DFT results

formula, space group, theory, result
La3Ti2O4N3, "I-4m2, no. 119", DFT (r2SCAN), average volume of lanthanum atoms by Bader partitioning 18.3 Å3; average volume of titanium atoms by Bader partitioning 7.0 Å3; average volume of oxygen atoms by Bader partitioning 13.0 Å3; average volume of nitrogen atoms by Bader partitioning 12.9 Å3
ZrRuGe, "Ima2, no. 46", DFT (r2SCAN), average volume of zirconium atoms by Bader partitioning 13.4 Å3; average volume of ruthenium atoms by Bader partitioning 18.7 Å3; average volume of germanium atoms by Bader partitioning 17.3 Å3
Ca2Pd5Ga5, "Pmmm, no. 47", DFT (r2SCAN), average volume of calcium atoms by Bader partitioning 13.8 Å3; average volume of palladium atoms by Bader partitioning 20.1 Å3; average volume of gallium atoms by Bader partitioning 17.0 Å3
TaMnB4, "P6/mmm, no. 191", DFT (r2SCAN), average volume of tantalum atoms by Bader partitioning 11.3 Å3; average volume of manganese atoms by Bader partitioning 8.7 Å3; average volume of boron atoms by Bader partitioning 7.8 Å3
MoCoP2, "P63/mmc, no. 194", DFT (r2SCAN), average volume of molybdenum atoms by Bader partitioning 13.7 Å3; average volume of cobalt atoms by Bader partitioning 9.5 Å3; average volume of phosphorus atoms by Bader partitioning 14.5 Å3
YVF6, "Fm-3m, no. 225", r2SCAN+U, average volume of yttrium atoms by Bader partitioning 12.6 Å3; average volume of vanadium atoms by Bader partitioning 7.7 Å3; average volume of fluorine atoms by Bader partitioning 16.9 Å3
BaCaMnSe3, "Cmcm, no. 63", r2SCAN+rVV10, average volume of barium atoms by Bader partitioning 27.6 Å3; average volume of calcium atoms by Bader partitioning 13.5 Å3; average volume of manganese atoms by Bader partitioning 14.3 Å3; average volume of selenium atoms by Bader partitioning 36.5 Å3
CsKPdTe2, Imm2, r2SCAN+rVV10, average volume of cesium atoms by Bader partitioning 37.0 Å3; average volume of potassium atoms by Bader partitioning 24.8 Å3; average volume of palladium atoms by Bader partitioning 25.7 Å3; average volume of tellurium atoms by Bader partitioning 44.5 Å3
A15 Mo3Os, "Pm-3n, no. 223", DFT (r2SCAN), average volume of molybdenum atoms by Bader partitioning 14.1 Å3; average volume of osmium atoms by Bader partitioning 19.1 Å3
Fr2NaAlF6, "R-3m, no. 166", DFT (r2SCAN), average volume of francium atoms by Bader partitioning 35.6 Å3; average volume of sodium atoms by Bader partitioning 8.4 Å3; average volume of aluminum atoms by Bader partitioning 3.1 Å3; average volume of fluorine atoms by Bader partitioning 14.8 Å3
SrCu2P2, "P4/nmm, no. 129", DFT (r2SCAN), average volume of strontium atoms by Bader partitioning 16.8 Å3; average volume of copper atoms by Bader partitioning 13.1 Å3; average volume of phosphorus atoms by Bader partitioning 20.4 Å3
LaY3Sc4O12, "Pm, no. 6", DFT (r2SCAN), average volume of lanthanum atoms by Bader partitioning 17.6 Å3; average volume of yttrium atoms by Bader partitioning 12.6 Å3; average volume of scandium atoms by Bader partitioning 8.1 Å3; average volume of oxygen atoms by Bader partitioning 13.5 Å3
Ac(OH)3, "P63/m, no. 176", DFT (r2SCAN), average volume of actinium atoms by Bader partitioning 20.5 Å3; average volume of oxygen atoms by Bader partitioning 15.7 Å3; average volume of hydrogen atoms by Bader partitioning 3.7 Å3
LiFeHP2O7, "P-1, no. 2", r2SCAN+U, average volume of lithium atoms by Bader partitioning 3.8 Å3; average volume of iron atoms by Bader partitioning 9.8 Å3; average volume of hydrogen atoms by Bader partitioning 1.3 Å3; average volume of phosphorus atoms by Bader partitioning 2.8 Å3; average volume of oxygen atoms by Bader partitioning 15.1 Å3
Li2LaNpO6, "R-3, no. 148", DFT (r2SCAN), average volume of lithium atoms by Bader partitioning 3.1 Å3; average volume of lanthanum atoms by Bader partitioning 19.8 Å3; average volume of neptunium atoms by Bader partitioning 13.1 Å3; average volume of oxygen atoms by Bader partitioning 16.1 Å3
C26H32N2O13, "C2, no. 5", r2SCAN+rVV10, average volume of carbon atoms by Bader partitioning 8.5 Å3; average volume of hydrogen atoms by Bader partitioning 5.6 Å3; average volume of oxygen atoms by Bader partitioning 16.7 Å3; average volume of nitrogen atoms by Bader partitioning 13.5 Å3
Mn2FeAuN, "P4/mmm, no. 123", DFT (r2SCAN), average volume of manganese atoms by Bader partitioning 10.1 Å3; average volume of iron atoms by Bader partitioning 10.6 Å3; average volume of gold atoms by Bader partitioning 22.2 Å3; average volume of nitrogen atoms by Bader partitioning 9.5 Å3
K4InNp3Se8, "R-3m, no. 166", r2SCAN+rVV10, average volume of potassium atoms by Bader partitioning 21.5 Å3; average volume of indium atoms by Bader partitioning 18.3 Å3; average volume of neptunium atoms by Bader partitioning 22.2 Å3; average volume of selenium atoms by Bader partitioning 37.9 Å3
La6Rh3Cu, P21/m, DFT (r2SCAN), average volume of lanthanum atoms by Bader partitioning 27.5 Å3; average volume of rhodium atoms by Bader partitioning 32.5 Å3; average volume of copper atoms by Bader partitioning 31.0 Å3
C5H12BaCl2O11P2, "C2/m, no. 12", r2SCAN+rVV10, average volume of barium atoms by Bader partitioning 23.5 Å3; average volume of hydrogen atoms by Bader partitioning 4.2 Å3; average volume of carbon atoms by Bader partitioning 8.5 Å3; average volume of phosphorus atoms by Bader partitioning 3.5 Å3; average volume of oxygen atoms by Bader partitioning 16.8 Å3; average volume of chlorine atoms by Bader partitioning 28.2 Å3
C7H9ClN4O, "P-1, no. 2", r2SCAN+rVV10, average volume of carbon atoms by Bader partitioning 7.6 Å3; average volume of hydrogen atoms by Bader partitioning 4.7 Å3; average volume of oxygen atoms by Bader partitioning 17.0 Å3; average volume of nitrogen atoms by Bader partitioning 13.8 Å3; average volume of chlorine atoms by Bader partitioning 34.8 Å3
CaNiP2O7, "P-1, no. 2", r2SCAN+U, average volume of calcium atoms by Bader partitioning 12.2 Å3; average volume of nickel atoms by Bader partitioning 9.3 Å3; average volume of phosphorus atoms by Bader partitioning 2.7 Å3; average volume of oxygen atoms by Bader partitioning 13.9 Å3
Rb2CrF6, "Fm-3m, no. 225", r2SCAN+U, average volume of rubidium atoms by Bader partitioning 24.9 Å3; average volume of chromium atoms by Bader partitioning 6.3 Å3; average volume of fluorine atoms by Bader partitioning 15.6 Å3
HfNbMoIr, F-43m, DFT (r2SCAN), average volume of hafnium atoms by Bader partitioning 12.6 Å3; average volume of niobium atoms by Bader partitioning 13.8 Å3; average volume of molybdenum atoms by Bader partitioning 18.1 Å3; average volume of iridium atoms by Bader partitioning 23.0 Å3
VCrGaC, P-3m1, DFT (r2SCAN), average volume of vanadium atoms by Bader partitioning 9.4 Å3; average volume of chromium atoms by Bader partitioning 9.9 Å3; average volume of gallium atoms by Bader partitioning 17.3 Å3; average volume of carbon atoms by Bader partitioning 10.2 Å3
Hg3ZrS2Cl6, "P-3m1, no. 164", r2SCAN+rVV10, average volume of mercury atoms by Bader partitioning 22.9 Å3; average volume of zirconium atoms by Bader partitioning 11.6 Å3; average volume of sulfur atoms by Bader partitioning 27.4 Å3; average volume of chlorine atoms by Bader partitioning 31.6 Å3
Y3Ag2Al4, "C2/m, no. 12", DFT (r2SCAN), average volume of yttrium atoms by Bader partitioning 16.6 Å3; average volume of silver atoms by Bader partitioning 29.3 Å3; average volume of aluminum atoms by Bader partitioning 21.3 Å3
Ru4Ga3Al, Pmmm, DFT (r2SCAN), average volume of ruthenium atoms by Bader partitioning 17.5 Å3; average volume of gallium atoms by Bader partitioning 10.8 Å3; average volume of aluminum atoms by Bader partitioning 5.0 Å3
LaTi11O20, P-1, r2SCAN+U, average volume of lanthanum atoms by Bader partitioning 20.0 Å3; average volume of titanium atoms by Bader partitioning 7.6 Å3; average volume of oxygen atoms by Bader partitioning 12.6 Å3
Y3ZnAl2, P-3m1, DFT (r2SCAN), average volume of yttrium atoms by Bader partitioning 17.7 Å3; average volume of zinc atoms by Bader partitioning 25.7 Å3; average volume of aluminum atoms by Bader partitioning 30.3 Å3
Na2Cu(CO3)(PO4), P21/m, DFT (r2SCAN), average volume of sodium atoms by Bader partitioning 8.2 Å3; average volume of copper atoms by Bader partitioning 8.2 Å3; average volume of carbon atoms by Bader partitioning 3.3 Å3; average volume of phosphorus atoms by Bader partitioning 2.8 Å3; average volume of oxygen atoms by Bader partitioning 15.7 Å3
SrLaCuTeSe2, "Cmcm, no. 63", r2SCAN+rVV10, average volume of strontium atoms by Bader partitioning 20.4 Å3; average volume of lanthanum atoms by Bader partitioning 22.0 Å3; average volume of copper atoms by Bader partitioning 15.6 Å3; average volume of tellurium atoms by Bader partitioning 41.2 Å3; average volume of selenium atoms by Bader partitioning 36.6 Å3